DFT results

When a Co dopant on a Ti site (CoTi) in anatase titanium dioxide (charge +2, spin 3/2, about C1 symmetry, nucleus: Ti with 6 O at 1.86 to 2.32 Å, 3.13 Å from the atom with the most spin) is calculated with HSE (remark: not checked against measurements; a lower, rearranged state exists), the quadrupole coupling eQVzz/h of ⁴⁷Ti is 29.9 MHz and the field-gradient asymmetry η is 0.58.

When a Ti dopant on a Hf site (TiHf) in polar orthorhombic hafnium oxide (Pca2$_1$) (charge -2, spin 1, about C1 symmetry, nucleus: Ti with 7 O at 2.15 to 2.40 Å, part of the defect and with the most spin) is calculated with HSE (remark: not checked against measurements; the electron may be partly the host's own), the quadrupole coupling eQVzz/h of ⁴⁷Ti is -25.7 MHz and the field-gradient asymmetry η is 0.65.

We ran DD-PBE0 on HSE06 geometries on the Ti-Sc pair (TiAl–ScAl) in AlN (aluminum nitride) (charge 0, spin 1/2, about Cs symmetry, nucleus: Ti with 4 N at 1.96 to 2.04 Å, part of the defect and with the most spin) (remark: not checked against measurements) and found that its quadrupole coupling eQVzz/h of ⁴⁷Ti is -33.7 MHz.

We ran HSE on Mn on Ti's site in tetragonal SrTiO3 (I4/mcm) (charge -1, spin 2, about C1 symmetry, nucleus: Ti with 6 O at 1.83 to 2.04 Å, 3.91 Å from the atom with the most spin) (remark: not checked against measurements; some of the distortion may be the host's own) and found that its quadrupole coupling eQVzz/h of ⁴⁷Ti is -27.2 MHz and its field-gradient asymmetry η is 0.06.

When the H-Ti pair (H$_{i}$–Ti$_{Si}$) in 4H-silicon carbide (4H polytype, charge 0, spin 1/2, on the quasi-cubic site of Si, about Cs symmetry, nucleus: Ti with 1 H at 1.78 Å and 5 C at 1.98 to 2.55 Å, part of the defect and with the most spin) is calculated with DD-PBE0 on HSE06 geometries (remark: not checked against measurements; this charge is never the stable one), the quadrupole coupling eQVzz/h of ⁴⁷Ti is 59.5 MHz.

We ran HSE on the H-Ti pair (H$_{i}$–Ti$_{Hf}$) in ordered Hf$_{0.5}$Zr$_{0.5}$O$_2$ (Pc) (polar orthorhombic phase, Hf and Zr in alternate (001) planes, charge 0, spin 1/2, about C1 symmetry, nucleus: Ti with 7 O at 2.08 to 2.36 Å and 1 H at 2.30 Å, part of the defect and with the most spin) (remark: not checked against measurements) and found that its quadrupole coupling eQVzz/h of ⁴⁷Ti is 56.8 MHz and its field-gradient asymmetry η is 0.44.

We ran HSE on the Ti interstitial (Ti$_{i}$) in Ge (germanium) (at the measured lattice, charge +1, spin 3/2, about Td symmetry, nucleus: Ti with 10 Ge at 2.57 to 2.88 Å, part of the defect and with the most spin) (remark: not checked against measurements) and found that its quadrupole coupling eQVzz/h of ⁴⁷Ti is 0.00 MHz.

When La on Zr's site next to Ti on Zr's site in monoclinic ZrO2 (P21/c) (charge 0, spin 1/2, about C1 symmetry, nucleus: Ti with 6 O at 1.85 to 2.14 Å, part of the defect, 2.89 Å from the atom with the most spin) is calculated with r²SCAN on HSE06 geometries (remark: not checked against measurements; a lower, rearranged state exists), the quadrupole coupling eQVzz/h of ⁴⁷Ti is -17.4 MHz.